the reaction Ta(N(CH3)2)5(g) + 6 NH3(g) → TaN(s) + 10 HCN(g) + 19 H2(g); RPBE//rev-vdW-DF2 (remark: this method missed its lab check, putting depositions too far uphill); electronic energy change of the reaction, ΔE 19.41 eV; thermodynamic driving force as ΔG of reaction at 200 °C, each gas at 1 bar 0.81 eV; thermodynamic driving force as ΔG of reaction at 300 °C, each gas at 1 bar -2.14 eV; thermodynamic driving force as ΔG of reaction at 400 °C, each gas at 1 bar -5.13 eV
gaseous Ru(PF3)5⁺, doublet, cation of: pentakis(trifluorophosphine)ruthenium; ωB97X-D3(BJ); minimum center–ligand bond length r(Ru–P) 2.225 Å; maximum Ru–P distance (central atom to ligand) 2.272 Å; θ_min(P–Ru–P) 89 degrees; widest angle at ruthenium between two Ru–P bonds 170 degrees
CaTiO3 perovskite with 1 Ca→K and 1 Ti→Nb substitutions per 8 formula units, single quasirandom supercell with P1 symmetry at zero stress, pseudocubic axes a, b, c from shortest to longest; DFT (PBEsol) (remark: the same calculation in PBEsol on the r2SCAN+rVV10 structure missed its lab check); optical dielectric constant along the a axis 6.16; b-axis optical permittivity 6.04; cc component of the high-frequency dielectric tensor ε_∞ 6.06
amorphous In-Ga-Zn oxide (In:Ga:Zn = 3:1:1), 14 Ga atoms, defect-free, quenched sample 5; LAK on r2SCAN geometries (remark: such values missed their lab check; a learned potential made the glass); mean absolute ⁷¹Ga NQCC (C_Q) over all Ga nuclei 16.4 MHz; mean absolute value of C_Q (eQV_zz/h) for ⁷¹Ga in the 9 GaO4 units 18.9 MHz; mean absolute value of C_Q (eQV_zz/h) for ⁷¹Ga in the 4 GaO5 units 12.9 MHz
ZB GaAs, arsenic-site fluorine (FAs), spin-polarized, total moment 1 μB at charge state +1 and 0 μB at charge state 0; DFT (r2SCAN) (remark: one charge is never the lowest (negative U); it has rearranged away from the named sites; such energies were too low in their lab check); vertical PL energy, conduction band electron captured by the defect at q = +1 0.10 eV; optical ionization energy (vertical) for hole detrapping from charge +1 0.86 eV
reactant complex of the gas-phase protolysis Si(CH3)3(N(CH3)2) + CH3C(O)OH → Si(CH3)2(N(CH3)2)(OC(CH3)(O)) + CH4, singlet state; ωB97X-D3(BJ); H–C distance (bond formed in the reaction) 3.04 Å; Mayer bond order of the new H–C bond made by the reaction 0.00
diamond cubic Si (space group Fd-3m), Au on Si's site next to interstitial Fe, charge +1, spin 1, about Cs symmetry, nucleus: Si with 4 Si at 2.34 to 2.40 Å and 1 Fe at 2.57 Å, 2.57 Å from the atom with the most spin; PBEsol on HSE06 geometries (remark: another electronic state than HSE06's; may be spin-contaminated); net spin within the atom's Voronoi cell 0.039 electrons
pristine Ru(0001), band of the antisymmetric W-F stretch of F bonded to Ru and W (one mode per cell) at the reacting site after the step WF5* → WF4* + F* (earlier: WF6 dissociates at its bond to F), A_cell = 1.0 nm²; r2SCAN+rVV10 (remark: not checked against measurements; the product may have lower forms); IR intensity per cell with the field normal to the surface 0.0 km/mol
bare (110) surface of GaSb, etch step *SbH + HF(g) → F (on 1 Ga) + *SbH-H (HF splitting its H-F bond; once the site has reacted with 1 HF), 1.58 nm² slab model; r2SCAN+rVV10 (remark: not checked against measurements); activation energy E_a with respect to the adsorbed reactant state 1.05 eV; transition-state energy relative to the separated reactants 0.33 eV; reverse activation energy 0.42 eV
parallel-plate capacitor of wurtzite-type Al0.67Sc0.33N(0001) with both Mo(110) plates grounded, 8 cation planes thick, ordered alloy with zigzag chains of the rarer cation, bcc Mo strained to fit the film, abrupt single-domain model, with Ru in place of the metal of the electrode's first plane at its top interface, polarized toward the top interface; PBEsol on r2SCAN+rVV10 geometries (remark: not checked against measurements; an electrode reconstructed); internal electric field along the film normal (positive along the polarization) 1.5 MV/cm
wet-etch step in which HF in water breaks the Si-Ge bond of the SiGe cluster model Si(GeH3)(OH)F-GeH3, microsolvated by 3 extra waters, 1 mol/L etchant, associative route; ωB97M-V/C-PCM//B3LYP-D4 (remark: this method missed its lab check); relative Gibbs energy of the pre-reactive complex (25 °C, separated reactants as zero) 27.6 kJ/mol; ΔG‡(TS1) relative to separated reactants (Si–F formation + 2 H transfers, 25 °C) 44.4 kJ/mol; Gibbs free energy of the first intermediate (adduct) relative to the separated reactants at 25 °C 34.3 kJ/mol; ΔG(isolated reactants → transition state 2) for cleavage of the Si–Ge bond at 25 °C 64.5 kJ/mol; Gibbs free energy change at 25 °C from the separated reactants to the second intermediate, with the bond broken and a new group bonded to the central atom 53.6 kJ/mol; ΔG(separated reactants → product complex) at 25 °C -91.1 kJ/mol
low-cristobalite SiO2(101) (single-silanol coverage: 4.9 nm⁻²), band of the symmetric Mo-Cl stretch of Cl bonded to Mo (one mode per cell) at the reacting site before the step O-MoCl4* + H2S → O-MoCl3(SH)* + HCl (earlier: MoCl5 binds at O-H and loses Cl as HCl), A_cell = 1.6 nm²; rev-vdW-DF2 (remark: not checked against measurements); IR intensity per cell with the field normal to the surface 15 km/mol
vacancy on an O site with N incorporated, near the interface of SiO2 on Si(001) (structure model 3), distance from interface 1 into the Si: 0.3 Å; HISS (remark: one site in one model; a metastable level in HSE06; the same calculation in HSE06 missed its lab check); ε(0/-1) − E_VBM, Si 0.52 eV
HfB2 (space group P6/mmm), C trapped at a vacancy of Hf, C next to 3 B, host B displaced off the lattice sites, including the vacancy's formation, C taken from CH4 with release of H2, removed Hf referred to the pure element; r2SCAN+rVV10 on rescaled r2SCAN geometries (remark: not checked against measurements); E_sol (no ZPE) 10.13 eV; ZPE-corrected solution energy (ZPE from r2SCAN) 9.57 eV
fluorinated monoclinic HfO2(-111) surface (18.3 F/nm²), surface F atom (bonded to Hf; 0.5 Å below the adsorbate-free surface's top heavy atom) beside intact adsorbed H2O, θ = 0.76 nm⁻²; r2SCAN on r2SCAN+rVV10 geometries (remark: the surface is metastable, as it has a lower form; a bond of the surface opens); ground-state QTAIM charge of F -0.68 e; Bader charge on F in the core-hole state, including the charge of the hole 0.04 e
amorphous In-Ga-Zn oxide (In:Ga:Zn = 2:3:1), Ga atom (bonded to 4 O; 3.41 Å from the defect) at an O vacancy holding one H (charge +1; as H on metal; the missing O was bonded to 1 In and 2 Ga; nearest metals Ga at 1.8 Å, In at 1.9 Å, Ga at 2.8 Å, Ga at 3.3 Å and Ga at 3.4 Å); LAK on r2SCAN geometries (remark: such values missed their lab check; a learned potential made the glass); nuclear quadrupole coupling constant C_Q of ⁷¹Ga 21.9 MHz
the aqueous cleavage of the Ge-Ge bond of Ge(GeH3)2(OH)-GeH3 (a cluster model of germanium) by HF2⁻ with NH4⁺, 3 further explicit waters, etchant at 1 mol/L, its parts already together, direct path with no adduct; ωB97M-V/C-PCM//B3LYP-D4 (remark: this method missed its lab check); relative Gibbs energy of the pre-reactive complex (25 °C, separated reactants as zero) 29.0 kJ/mol; ΔG‡ relative to separated reactants at 25 °C (TS1: Ge–F forming, Ge–Ge breaking, H transfer) 133.8 kJ/mol; relative Gibbs energy ΔG of the intermediate (bond cleaved, incoming group bound to the central atom, 25 °C, separated reactants as zero) 132.0 kJ/mol; TS2 free energy vs. free reactants (2 H transfers, 25 °C) 140.8 kJ/mol; ΔG(separated reactants → product complex) at 25 °C 26.8 kJ/mol
Si–O bond cleavage in Si(OH)3-OGe(OH)3 (a cluster model of SiGe oxide) by aqueous H2PO4⁻, microsolvated by 3 extra waters, 1 mol/L etchant, associative route; LC-ωPBE-D3(BJ)/SMD//B3LYP-D4 (remark: this method missed its lab check; the change with temperature is unreliable); log10 of the pseudo-first-order Eyring rate constant per bond in s⁻¹ at 80 °C and 1 mol/L etchant 3.5; log10 of the pseudo-first-order Eyring rate constant per bond in s⁻¹ at 160 °C and 1 mol/L etchant 3.0
the reaction SiH3Br* → SiH3* + Br* on Mo(110); harmonic transition-state theory on rev-vdW-DF2 (remark: this method missed its lab check on barriers; the path may rise further; it probably has a faster way to split; only an estimate, as no saddle converged); log10 of the forward rate constant in s⁻¹ at 200 °C 10.6; log10 of the forward rate constant in s⁻¹ at 300 °C 10.9; log10 of the forward rate constant in s⁻¹ at 400 °C 11.1; log10 k_b (s⁻¹ per site, unit coverages) at 300 °C 0.4
hydroxylated rutile SnO2(110) with 4.7 terminal and 4.7 bridging OH groups per nm², reaction O-H* + O-SnBr3* → (O)2SnBr2* + HBr (later ligand exchange; following O-H* + SnBr4 → O-SnBr3* + HBr; the grafted Sn is bonded to one O and one OH of the surface), lateral cell area of 1.29 nm²; ωB97M-V//r2SCAN+rVV10 (remark: r2SCAN+rVV10 missed its lab check on barriers; sensitive to the slab's thickness); barrier height 1.14 eV; reverse barrier from the adsorbed products 0.02 eV; E_a,overall incl. desorption (largest energy increase from any state to a later one) 1.41 eV
S at a subsurface interstitial site of FM Co(0001), energetically most favourable site 2.15–4.3 Å into the slab, at 2.1 S atoms per square nanometre; rev-vdW-DF2 (remark: this method missed its lab check on pure metals; metastable, as a structure with a displaced host atom lies lower); sulfur absorption energy from H2S gas with release of H2 gas (positive = endothermic) 2.40 eV; ΔE relative to on-surface S 4.48 eV
4H-SiC(0001), with one OH on each top Si atom, ordered monolayer of the aminosilane C8H21NSi (O-H* + R-SiMe2(NMe2) → O-SiMe2R* + HNMe2, R = butyl), 2.04 × 10¹⁴ molecules/cm², 1 per cell; rev-vdW-DF2 (remark: this kind of calculation missed its lab check; on the hexagonally stacked one of this polytype's two terraces; such changes were mostly too negative; the uncoated slab has two close forms, which differ in work function); WF shift vs. uncoated substrate (flat-band vacuum-level step) 0.03 eV
dissociation of adsorbed Si2H6 into 2 adsorbed SiH3 on the Si-terminated TaSi2(10-12) surface precovered with 6.5 I per nm², lateral cell area: 1.53 nm²; harmonic transition-state theory on RPBE//rev-vdW-DF2 (remark: the surface itself rearranges; the layer rearranges into a higher form than its reference, and a lower one may exist; the search may have missed a lower arrangement of the layer; any barrier to entering the layer is left out; no saddle, and the path may rise further); log10(s_r) at 300 °C, with s_r the reactive sticking coefficient without blocking by the layer -31.8
zircon-type ZrSiO4, platinum at an interstitial site (Pt_i); DFT (r2SCAN); shortest Pt–O bond length, q = +4 1.99 Å; shortest Pt–O bond length, q = +3 1.99 Å; shortest Pt–O bond length, q = +2 1.98 Å; shortest Pt–O bond length, q = +1 2.01 Å; shortest Pt–O bond length, q = 0 2.01 Å; shortest Pt–Si bond length, q = -2 2.21 Å
MnCl2(10-14), reaction Mn* + Cl* + HCOOH(g) → Mn(HCOO)* + HCl(g) at a top Mn atom (originally bonded to 5 Cl), 1.58 nm² cell; rev-vdW-DF2//r2SCAN+rVV10 (remark: not checked against measurements); reaction energy for uptake of the ligand 0.18 eV
bare CoSi2(111), ending in a Si-Co-Si trilayer, ordered monolayer of the amine C8H19N (R-NH2 → RNH2*, R = octyl), 4.1 × 10¹⁴ molecules/cm², 2 per cell; r2SCAN+rVV10 on rev-vdW-DF2 geometries (remark: not checked against measurements; not every molecule is bonded to the surface); per-molecule reaction energy ΔE_r (from the uncoated surface and gaseous reactant, ΔE_r < 0 favorable) -1.44 eV
interstitial N at the coincidence interface of Si-terminated NiSi2(111) with N-terminated TiN(111), site of lowest segregation energy, one solute atom per 0.88 nm², near-coincidence match of 7:12 surface cells, in-plane rotation 10.9°, misfit accommodated by straining TiN -2.8% and -2.8%; DFT (r2SCAN) (remark: an idealized interface, with no sites tried inside the TiN); distance between the nitrogen solute and its closest silicon neighbor 1.69 Å; net Bader charge of the N solute -2.40 e; V_Voronoi of the N solute 11.4 Å3
amorphous In-Zn-O with In:Zn = 1:3, In atom (bonded to 4 O; to 5 O without the defect; 2.11 Å from the defect) at an O vacancy with one H 3.0 Å away (charge -1; as H on metal; the missing O was bonded to 1 In and 3 Zn; the metals nearest to the vacant site are Zn at 1.4 Å, Zn at 1.5 Å, In at 2.1 Å, Zn at 2.5 Å and Zn at 3.2 Å); LAK on r2SCAN geometries (remark: such values missed their lab check, which had only other elements; a learned potential made the glass; it may ionize in a larger cell; metals trap two of the electrons, and in HSE06 such forms are almost never as stable as charge +1); QCC C_Q for In-115 -164 MHz
rhombohedral LaAlO3 (space group R-3c), interstitial Fe; hybrid DFT (HSE06); shortest Fe–O bond length, q = +3 1.79 Å; shortest Fe–O bond length, q = +2 1.85 Å; shortest Fe–O bond length, q = +1 1.91 Å; shortest Fe–O bond length, q = 0 1.98 Å
amorphous InGaZnO4 of low density (5.53 g/cm³), Zn atom (neighbours O at 1.90 and 1.96 Å; H at 1.55 Å; nearest metal Zn at 2.98 Å; 1.55 Å from the defect) at an O vacancy holding two H (charge 0; as two H on metals; the missing O was bonded to 3 In and 1 Ga; nearest metals Ga at 1.9 Å, In at 2.3 Å, In at 2.4 Å, In at 2.8 Å and Zn at 3.3 Å); DFT (r2SCAN) (remark: such values missed their lab check; a learned potential made the glass; includes a lasting rearrangement of the glass); ⁶⁷Zn quadrupole coupling constant (C_Q) 46.4 MHz; quadrupolar asymmetry parameter η_Q 0.76
bare, unpassivated NiSi(010) (space group No. 62, Pnma setting, b shortest), Zn atom (bonded to 2 C, and to 2 Ni and Si of the surface) of intact adsorbed ZnEt2, θ = 0.44 nm⁻²; r2SCAN ΔSCF on r2SCAN+rVV10 geometries (remark: its lab check passed, but had no case like this; the thin slab distorts; the surface is metastable, as it has a lower form; its calibration, in a metal, may not carry over; at best metastable, as a reacted form is lower); Zn 2p3/2 core-level binding energy relative to E_F (calibrated against one experimental peak) 1021.40 eV
the aqueous cleavage of the Sc-O bond of ScCl2(H2O)-OSc(OH)2(H2O) (a cluster model of Sc2O3) by HF, 3 further explicit waters, etchant at 1 mol/L, a path on which the metal first binds the new group; r2SCAN-D4/SMD//B3LYP-D4 (remark: this method missed its lab check; the metal has fewer neighbors than in many solids, so may react far more easily than its film; the metal may hold too few waters; ωB97M-V's barriers on metals are below measured ones; forms with a further bridge, which can be much lower, were left out); Gibbs free energy barrier at 25 °C (largest rise from the reactants or any preceding minimum) 48.3 kJ/mol; log10 of the pseudo-first-order Eyring rate constant per bond in s⁻¹ at 25 °C and 1 mol/L etchant 4.3